DFT results

Within r²SCAN+rVV10, Cu2InGaTe4 (space group I-4) is found to have an average phonon frequency of the Cu atoms of 126 cm-1, an average phonon frequency of the In atoms of 118 cm-1, an average phonon frequency of the Ga atoms of 159 cm-1 and an average phonon frequency of the Te atoms of 118 cm-1.
Within r²SCAN, Cu2O3 (space group R-3c, no. 167) is found to have an average phonon frequency of the Cu atoms of 257 cm-1 and an average phonon frequency of the O atoms of 439 cm-1.
FeGeMoO6 (space group P42nm, no. 102) was studied in r²SCAN+U, where its average phonon frequency of the Fe atoms equals 243 cm-1, its average phonon frequency of the Ge atoms equals 265 cm-1, its average phonon frequency of the Mo atoms equals 256 cm-1 and its average phonon frequency of the O atoms equals 476 cm-1.
Cu2SO4 (space group Fddd) was studied in r²SCAN+rVV10, where its average phonon frequency of the Cu atoms equals 145 cm-1, its average phonon frequency of the S atoms equals 669 cm-1 and its average phonon frequency of the O atoms equals 510 cm-1.
Within r²SCAN+rVV10, K7Fe5S10 (space group C2/c, no. 15) is found to have an average phonon frequency of the K atoms of 114 cm-1, an average phonon frequency of the Fe atoms of 199 cm-1 and an average phonon frequency of the S atoms of 218 cm-1.
Within r²SCAN+rVV10, Sr2ZnBiAs (space group Cmc21, no. 36) is found to have an average phonon frequency of the Sr atoms of 104 cm-1, an average phonon frequency of the Zn atoms of 135 cm-1, an average phonon frequency of the Bi atoms of 75 cm-1 and an average phonon frequency of the As atoms of 137 cm-1.
Within r²SCAN+rVV10, BaSr2CaTe4 (space group P2/m) is found to have an average phonon frequency of the Ba atoms of 92 cm-1, an average phonon frequency of the Sr atoms of 105 cm-1, an average phonon frequency of the Ca atoms of 134 cm-1 and an average phonon frequency of the Te atoms of 88 cm-1.
Within r²SCAN+rVV10, BaAg2ZrS4 (space group I222, no. 23) is found to have an average phonon frequency of the Ag atoms of 77 cm-1, an average phonon frequency of the Ba atoms of 78 cm-1, an average phonon frequency of the Zr atoms of 178 cm-1 and an average phonon frequency of the S atoms of 223 cm-1.
Within r²SCAN, Ti(CO3)2 (space group P21/c) is found to have an average phonon frequency of the Ti atoms of 306 cm-1, an average phonon frequency of the C atoms of 993 cm-1 and an average phonon frequency of the O atoms of 518 cm-1.
trigonal Li2ZrF6 was studied in r²SCAN, where its average phonon frequency of the Li atoms equals 352 cm-1, its average phonon frequency of the Zr atoms equals 231 cm-1 and its average phonon frequency of the F atoms equals 291 cm-1.
Within r²SCAN+U, V2Si2O7 (space group Fd-3m, no. 227) is found to have an average phonon frequency of the V atoms of 242 cm-1, an average phonon frequency of the Si atoms of 532 cm-1 and an average phonon frequency of the O atoms of 554 cm-1.
Cd2Sn2Sb3P (space group C2) was studied in r²SCAN+rVV10, where its average phonon frequency of the Cd atoms equals 96 cm-1, its average phonon frequency of the Sn atoms equals 126 cm-1, its average phonon frequency of the Sb atoms equals 120 cm-1 and its average phonon frequency of the P atoms equals 270 cm-1.
Within r²SCAN, NaInSi2O6 pyroxene is found to have an average phonon frequency of the Na atoms of 180 cm-1, an average phonon frequency of the In atoms of 182 cm-1, an average phonon frequency of the Si atoms of 588 cm-1 and an average phonon frequency of the O atoms of 506 cm-1.
Within r²SCAN, Cs2BiWO4(PO4) (space group Ibca, no. 73) is found to have an average phonon frequency of the Cs atoms of 65 cm-1, an average phonon frequency of the Bi atoms of 95 cm-1, an average phonon frequency of the W atoms of 187 cm-1, an average phonon frequency of the P atoms of 621 cm-1 and an average phonon frequency of the O atoms of 445 cm-1.
Within r²SCAN, RuZn3 (space group I4/mmm, no. 139) is found to have an average phonon frequency of the Ru atoms of 155 cm-1 and an average phonon frequency of the Zn atoms of 163 cm-1.
melilite-type Ba2CoGe2O7 was studied in r²SCAN+U, where its average phonon frequency of the Ba atoms equals 99 cm-1, its average phonon frequency of the Co atoms equals 206 cm-1, its average phonon frequency of the Ge atoms equals 293 cm-1 and its average phonon frequency of the O atoms equals 426 cm-1.
Within r²SCAN+rVV10, Cu2ZnSnTe2Se2 (space group C2, no. 5) is found to have an average phonon frequency of the Cu atoms of 125 cm-1, an average phonon frequency of the Zn atoms of 137 cm-1, an average phonon frequency of the Sn atoms of 132 cm-1, an average phonon frequency of the Te atoms of 118 cm-1 and an average phonon frequency of the Se atoms of 154 cm-1.
ordered Mg0.5Zn0.5Se (space group Pnma, no. 62) was studied in r²SCAN+rVV10, where its average phonon frequency of the Mg atoms equals 248 cm-1, its average phonon frequency of the Zn atoms equals 140 cm-1 and its average phonon frequency of the Se atoms equals 140 cm-1.
Pb2CdBr6 (space group P-3, no. 147) was studied in r²SCAN+rVV10, where its average phonon frequency of the Pb atoms equals 59 cm-1, its average phonon frequency of the Cd atoms equals 89 cm-1 and its average phonon frequency of the Br atoms equals 99 cm-1.
K2FeC4O4 (space group Fddd, no. 70) was studied in r²SCAN, where its average phonon frequency of the K atoms equals 106 cm-1, its average phonon frequency of the Fe atoms equals 361 cm-1, its average phonon frequency of the C atoms equals 738 cm-1 and its average phonon frequency of the O atoms equals 435 cm-1.
Within r²SCAN+U, BiNi2InO6 (space group R3, no. 146) is found to have an average phonon frequency of the Bi atoms of 155 cm-1, an average phonon frequency of the Ni atoms of 226 cm-1, an average phonon frequency of the In atoms of 168 cm-1 and an average phonon frequency of the O atoms of 428 cm-1.
Within r²SCAN, BeS (space group P63mc) is found to have an average phonon frequency of the Be atoms of 511 cm-1 and an average phonon frequency of the S atoms of 300 cm-1.
Within r²SCAN, Rb4(O2)3 (space group P1, no. 1) is found to have an average phonon frequency of the Rb atoms of 76 cm-1 and an average phonon frequency of the O atoms of 273 cm-1.
PrCu3Fe4O12 (space group Im-3, no. 204) was studied in r²SCAN+U, where its average phonon frequency of the Pr atoms equals 137 cm-1, its average phonon frequency of the Cu atoms equals 269 cm-1, its average phonon frequency of the Fe atoms equals 247 cm-1 and its average phonon frequency of the O atoms equals 442 cm-1.
chalcopyrite LiAlTe2 was studied in r²SCAN+rVV10, where its average phonon frequency of the Li atoms equals 304 cm-1, its average phonon frequency of the Al atoms equals 285 cm-1 and its average phonon frequency of the Te atoms equals 96 cm-1.
Within r²SCAN, SrGaH5 (space group Pnma, no. 62) is found to have an average phonon frequency of the Sr atoms of 105 cm-1, an average phonon frequency of the Ga atoms of 139 cm-1 and an average phonon frequency of the H atoms of 993 cm-1.
AgGaSiSe4 (space group I-4, no. 82) was studied in r²SCAN+rVV10, where its average phonon frequency of the Ag atoms equals 79 cm-1, its average phonon frequency of the Ga atoms equals 176 cm-1, its average phonon frequency of the Si atoms equals 360 cm-1 and its average phonon frequency of the Se atoms equals 152 cm-1.
weberite-type Ho3TaO7 was studied in r²SCAN, where its average phonon frequency of the Ho atoms equals 135 cm-1, its average phonon frequency of the Ta atoms equals 183 cm-1 and its average phonon frequency of the O atoms equals 432 cm-1.
La2AlN3 (space group C2/c) was studied in r²SCAN, where its average phonon frequency of the La atoms equals 127 cm-1, its average phonon frequency of the Al atoms equals 433 cm-1 and its average phonon frequency of the N atoms equals 424 cm-1.
Within r²SCAN, ordered Sn0.75Ge0.25O2 (space group Immm, no. 71) is found to have an average phonon frequency of the Sn atoms of 218 cm-1, an average phonon frequency of the Ge atoms of 258 cm-1 and an average phonon frequency of the O atoms of 482 cm-1.
Ba4As2S (space group I-42d, no. 122) was studied in r²SCAN+rVV10, where its average phonon frequency of the Ba atoms equals 81 cm-1, its average phonon frequency of the As atoms equals 119 cm-1 and its average phonon frequency of the S atoms equals 151 cm-1.
Within r²SCAN, RuSiP3O11 (space group R-3c, no. 167) is found to have an average phonon frequency of the Ru atoms of 242 cm-1, an average phonon frequency of the Si atoms of 608 cm-1, an average phonon frequency of the P atoms of 636 cm-1 and an average phonon frequency of the O atoms of 542 cm-1.